| Crystal | Symmetry | System | Theory | Remark | Result |
|---|---|---|---|---|---|
| Mo | Im-3m | F-H pair (F off-centre on a vacant Mo site and interstitial H), 108-site supercell, 2.37 Å apart, sharing no host neighbours, F beside 5 Mo, H beside 3 Mo | DFT-r2SCAN | not checked against measurements; may include binding to the vacancy beside F; the interaction reaches far, so further shells and periodic images may matter | binding energy (positive for attraction) 0.987 eV |
| single B atom on suspended monolayer h-BN with a tetravacancy formed by removing one N and its three nearest neighbours, its 6 edge atoms substituted by O | - | - | r2SCAN+rVV10 | barely checked against measurements | adsorption energy at the most favorable site (isolated-atom reference, positive if exothermic) 2.51 eV; energy of the deepest site relative to adsorption on the pristine sheet -1.87 eV |
| one Sr atom on free-standing monolayer 1H-MoS2 with Nb in place of one Mo | - | - | rev-vdW-DF2 on r2SCAN+rVV10 geometries | the same calculation in r2SCAN+rVV10 missed its lab check | adsorption energy at the most stable site, relative to the isolated atom (positive = bound) 3.09 eV; energy at the penetration transition state, referenced to the free atom 6.12 eV; energy of the lowest-energy site referenced to the adatom on the pristine sheet -1.79 eV; ETS for penetration vs. adatom on the pristine sheet 7.42 eV |
| copper | Fm-3m, No. 225 | Ta-S complex formed by replacing two Cu atoms with one Ta and one S, 108-site supercell, 5.06 Å apart, on lattice sites 5.05 Å apart, sharing 1 host neighbour | RPBE on rescaled r2SCAN geometries | the same calculation in r2SCAN missed its lab check on indium's pairs in Cu and Ag; the interaction reaches far, so further shells and periodic images may matter | binding energy (positive for attraction) 0.156 eV |
| single Ta adatom on free-standing pristine monolayer 1H-WSe2 under 6% biaxial tensile strain | - | - | rev-vdW-DF2 on r2SCAN+rVV10 geometries | the same calculation in r2SCAN+rVV10 missed its lab check | adsorption energy at the most stable site, relative to the isolated atom (positive = bound) 6.74 eV; energy at the penetration transition state, referenced to the free atom -2.15 eV |
| Nb/1H-WSe2 free-standing monolayer with a four-Se vacancy cluster made of two adjacent empty columns (one Nb atom) | - | - | r2SCAN+rVV10 | this method missed its lab check | adsorption energy at the most stable site, relative to the isolated atom (positive = bound) 6.13 eV; energy at the penetration transition state, referenced to the free atom -4.79 eV; most favorable site energy measured from bulk niobium 0.63 eV; ETS for penetration vs. bulk Nb 1.97 eV; energy of the lowest-energy site referenced to the adatom on the pristine sheet -4.43 eV; ETS for penetration vs. adatom on the pristine sheet -3.09 eV |
| Rh | Fm-3m | Ti-Ti pair (Ti on Rh's site), 108-site supercell | PBEsol on rescaled r2SCAN geometries | the same calculation in r2SCAN missed its lab check on indium's pairs in Cu and Ag; the interaction reaches far, so further shells and periodic images may matter | binding energy of the lowest-energy configuration found (positive = attractive) -0.070 eV |
| single Sr atom on unsupported 1H-phase WS2 monolayer with a W vacancy and three of the S atoms bonded to it also missing, cut from the upper face | - | - | r2SCAN+rVV10 | this method missed its lab check | adsorption energy at the most stable site, relative to the isolated atom (positive = bound) 4.28 eV; energy at the penetration transition state, referenced to the free atom -2.18 eV; most favorable site energy measured from bulk strontium -2.30 eV; ETS for penetration vs. bulk Sr -0.20 eV; energy of the lowest-energy site referenced to the adatom on the pristine sheet -3.02 eV; ETS for penetration vs. adatom on the pristine sheet -0.93 eV |
| one Br atom on free-standing graphene with a divacancy whose 4 rim atoms are replaced by N and O in turn | - | - | rev-vdW-DF2 on r2SCAN+rVV10 geometries | barely checked against measurements | adsorption energy at the most favorable site (isolated-atom reference, positive if exothermic) 1.15 eV; E(adsorbed) − E(sheet) − ½E(Br2), deepest site 0.09 eV; energy of the deepest site relative to adsorption on the pristine sheet -0.28 eV |
| ruthenium | P63/mmc, No. 194 | pair of Si atoms, each substituting for Ru,, 96-site supercell, 5.02 Å apart, on lattice sites 5.06 Å apart, sharing 1 host neighbour | PBEsol on rescaled r2SCAN geometries | the same calculation in r2SCAN missed its lab check on indium's pairs in Cu and Ag; the interaction reaches far, so further shells and periodic images may matter | binding energy (positive for attraction) 0.088 eV |
| one H atom on suspended 1H-WSe2 monolayer with a closest-spaced top–bottom pair of Se vacancies | - | - | RPBE-D3(0) on r2SCAN+rVV10 geometries | barely checked against measurements | adsorption energy at the most favorable site (isolated-atom reference, positive if exothermic) 2.35 eV; E(adsorbed) − E(sheet) − ½E(H2), deepest site -0.06 eV |
| Ir | Fm-3m | Si-O pair (Si on Ir's site and O off-centre on a vacant Ir site), 108-site supercell, 1.70 Å apart, on lattice sites 2.72 Å apart, sharing no host neighbours, O beside 2 Ir | DFT-r2SCAN | this method missed its lab check on indium's pairs in Cu and Ag; may include binding to the vacancy beside O; the interaction reaches far, so further shells and periodic images may matter | binding energy (positive for attraction) 1.339 eV |
| one Ca adatom on free-standing monolayer 1H-MoS2 with a 21.8° pentagon-heptagon tilt boundary containing Mo-Mo bonds | - | - | HSE06+rVV10 on r2SCAN+rVV10 geometries | the same calculation in r2SCAN+rVV10 missed its lab check | adsorption energy at the most stable site, relative to the isolated atom (positive = bound) 5.00 eV; energy of the lowest-energy site referenced to the adatom on the pristine sheet -3.46 eV |
| single Nb atom on free-standing monolayer 1H-MoTe2 with a single Mo vacancy | - | - | r2SCAN+rVV10 | this method missed its lab check | adsorption energy at the most stable site, relative to the isolated atom (positive = bound) 11.14 eV; energy at the penetration transition state, referenced to the free atom -3.98 eV; most favorable site energy measured from bulk niobium -4.38 eV; ETS for penetration vs. bulk Nb 2.78 eV; energy of the lowest-energy site referenced to the adatom on the pristine sheet -8.98 eV; ETS for penetration vs. adatom on the pristine sheet -1.82 eV |
| NiSi | Pnma | Pt-N pair (Pt on Ni's site and N off-centre on a vacant Ni site), MnP type structure, 96-site supercell | RPBE on rescaled r2SCAN geometries | not checked against measurements; may include binding to the vacancy beside N | binding energy of the lowest-energy configuration found (positive = attractive) 0.309 eV |
| one Cr atom on free-standing monolayer 1H-MoS2 with one S vacancy in the upper face, at 2% biaxial tension | - | - | rev-vdW-DF2 on r2SCAN+rVV10 geometries | the same calculation in r2SCAN+rVV10 missed its lab check | adsorption energy at the most stable site, relative to the isolated atom (positive = bound) 3.04 eV; energy of the lowest-energy site referenced to the adatom on the pristine sheet -1.58 eV |
| single Re atom on freestanding 1T-TiS2 monolayer with one S vacancy in the top S layer | - | - | rev-vdW-DF2 on r2SCAN+rVV10 geometries | the same calculation in r2SCAN+rVV10 missed its lab check | adsorption energy at the most stable site, relative to the isolated atom (positive = bound) 5.82 eV; energy at the penetration transition state, referenced to the free atom -4.26 eV; energy of the lowest-energy site referenced to the adatom on the pristine sheet -0.54 eV; ETS for penetration vs. adatom on the pristine sheet 1.01 eV |
| cobalt | Fm-3m, No. 225 | pair of carbon interstitials, 108-site supercell, 4.33 Å apart, sharing no host neighbours, each C beside 6 Co | RPBE on rescaled r2SCAN geometries | not checked against measurements | binding energy (positive for attraction) -0.026 eV |
| Zr/GaS monolayer with one upper-face S monovacancy (one Zr atom, no substrate) | - | - | rev-vdW-DF2 on r2SCAN+rVV10 geometries | the same calculation in r2SCAN+rVV10 missed its lab check; a lower state that displaces an atom of the sheet isn't counted | adsorption energy at the most stable site, relative to the isolated atom (positive = bound) 5.22 eV; energy of the lowest-energy site referenced to the adatom on the pristine sheet -1.62 eV |
| lone Zr adatom on a suspended h-BN sheet, one layer thick, with a tetravacancy of one N and its three neighbours, its 6 edge atoms each saturated with one H | - | - | rev-vdW-DF2 on r2SCAN+rVV10 geometries | the same calculation in r2SCAN+rVV10 missed its lab check | adsorption energy at the most stable site, relative to the isolated atom (positive = bound) 1.18 eV; energy at the penetration transition state, referenced to the free atom -0.37 eV; energy of the lowest-energy site referenced to the adatom on the pristine sheet -0.09 eV; ETS for penetration vs. adatom on the pristine sheet 0.72 eV |
| one Mg atom on free-standing monolayer 1T-SnS2 with two S vacancies, one in each face and as close as they can be | - | - | RPBE on r2SCAN+rVV10 geometries | the same calculation in r2SCAN+rVV10 missed its lab check; a lower state that displaces an atom of the sheet isn't counted | adsorption energy at the most stable site, relative to the isolated atom (positive = bound) 1.76 eV; energy of the lowest-energy site referenced to the adatom on the pristine sheet -0.02 eV |
| single In atom on freestanding pristine monolayer 1H-WSe2 | - | - | RPBE on r2SCAN+rVV10 geometries | the same calculation in r2SCAN+rVV10 missed its lab check | adsorption energy at the most stable site, relative to the isolated atom (positive = bound) 0.39 eV |
| one F atom on free-standing monolayer h-BN with a mono-H-terminated tetravacancy (one N and its three neighbours removed, 6 terminated rim atoms) | - | - | rev-vdW-DF2 on r2SCAN+rVV10 geometries | barely checked against measurements | adsorption energy at the most favorable site (isolated-atom reference, positive if exothermic) 2.41 eV; E(adsorbed) − E(sheet) − ½E(F2), deepest site -1.23 eV; energy of the deepest site relative to adsorption on the pristine sheet -0.33 eV |
| single-atom Pb on a suspended graphene sheet with a 4O-substituted divacancy rim | - | - | r2SCAN+rVV10 | this method missed its lab check | adsorption energy at the most stable site, relative to the isolated atom (positive = bound) 0.76 eV; most favorable site energy measured from bulk lead 2.34 eV; energy of the lowest-energy site referenced to the adatom on the pristine sheet -0.29 eV |
| single Pb atom on freestanding 1T-ZrS2 monolayer with one S vacancy in the top S layer | - | - | r2SCAN+rVV10 | this method missed its lab check | adsorption energy at the most stable site, relative to the isolated atom (positive = bound) 2.95 eV; energy at the penetration transition state, referenced to the free atom 0.85 eV; most favorable site energy measured from bulk lead 0.15 eV; ETS for penetration vs. bulk Pb 3.95 eV; energy of the lowest-energy site referenced to the adatom on the pristine sheet -0.62 eV; ETS for penetration vs. adatom on the pristine sheet 3.18 eV |
| aluminum | Fm-3m, No. 225 | substitutional-interstitial W-O pair (W on the Al site), 108-site supercell | RPBE on rescaled r2SCAN geometries | not checked against measurements; may not be converged with the k-mesh | binding energy of the lowest-energy configuration found (positive = attractive) 0.041 eV |
| single Y atom on freestanding 1T-SnS2 monolayer with one S vacancy in the top S layer | - | - | RPBE on r2SCAN+rVV10 geometries | the same calculation in r2SCAN+rVV10 missed its lab check; a lower state that displaces an atom of the sheet isn't counted | adsorption energy at the most stable site, relative to the isolated atom (positive = bound) 5.97 eV; energy of the lowest-energy site referenced to the adatom on the pristine sheet -0.74 eV |
| one Cs atom on free-standing graphene with a divacancy whose 4 rim atoms are replaced by N and O in turn | - | - | r2SCAN+rVV10 | this method missed its lab check | adsorption energy at the most stable site, relative to the isolated atom (positive = bound) 2.76 eV; energy at the penetration transition state, referenced to the free atom 3.62 eV; most favorable site energy measured from bulk cesium -1.98 eV; ETS for penetration vs. bulk Cs 4.39 eV; energy of the lowest-energy site referenced to the adatom on the pristine sheet -1.01 eV; ETS for penetration vs. adatom on the pristine sheet 5.36 eV |
| single Pt adatom on free-standing pristine monolayer 1H-WSe2 under 4% biaxial tensile strain | - | - | r2SCAN+rVV10 | this method missed its lab check | adsorption energy at the most stable site, relative to the isolated atom (positive = bound) 3.21 eV; most favorable site energy measured from bulk platinum 2.90 eV |
| single Cd atom on free-standing ML 1T-TiS2 with a top-bottom S vacancy pair at the shortest possible separation | - | - | RPBE on r2SCAN+rVV10 geometries | the same calculation in r2SCAN+rVV10 missed its lab check; the empty opening is metastable | adsorption energy at the most stable site, relative to the isolated atom (positive = bound) 0.23 eV; energy at the penetration transition state, referenced to the free atom 1.75 eV; energy of the lowest-energy site referenced to the adatom on the pristine sheet -0.37 eV; ETS for penetration vs. adatom on the pristine sheet 1.62 eV |
| free-standing h-BN monolayer with one B vacancy and one In adatom, at 6% biaxial tensile strain | - | - | r2SCAN+rVV10 | this method missed its lab check | adsorption energy at the most stable site, relative to the isolated atom (positive = bound) 7.13 eV; energy at the penetration transition state, referenced to the free atom -7.12 eV; most favorable site energy measured from bulk indium -4.48 eV; ETS for penetration vs. bulk In -4.48 eV; energy of the lowest-energy site referenced to the adatom on the pristine sheet -6.74 eV; ETS for penetration vs. adatom on the pristine sheet -6.74 eV |
| single Zr atom on free-standing ML 1T-ZrS2 with a top-bottom S vacancy pair at the shortest possible separation | - | - | RPBE on r2SCAN+rVV10 geometries | the same calculation in r2SCAN+rVV10 missed its lab check; the empty opening is metastable | adsorption energy at the most stable site, relative to the isolated atom (positive = bound) 6.04 eV; energy at the penetration transition state, referenced to the free atom -3.54 eV; energy of the lowest-energy site referenced to the adatom on the pristine sheet -0.78 eV; ETS for penetration vs. adatom on the pristine sheet 1.72 eV |